First-principles data

r2SCAN+U run on Fe3Sb4O6F6 (space group #160) finished: distance between the nearest antimony and oxygen atoms = 1.98 angstrom, distance between the nearest iron and fluorine atoms = 2.07 angstrom